Calculated properties

the gas-phase dissociation HfOI2⁻ → HfOI⁻ + I by ωB97M-V//ωB97X-D3(BJ) (remark: not checked against measurements) => dissociation energy at 0 K 3.77 eV
F-adatom defect on free-standing monolayer SnS in the puckered phase by rev-vdW-DF2 (remark: one charge is never the lowest in HSE06 (negative U); such values missed their lab check) => transition level above valence band (+1/0) 0.55 eV, transition level below conduction band (+1/0) 0.96 eV, transition level relative to the vacuum level (+1/0) -4.24 eV, transition level above valence band (0/-1) 0.41 eV, transition level below conduction band (0/-1) 1.09 eV, transition level relative to the vacuum level (0/-1) -4.38 eV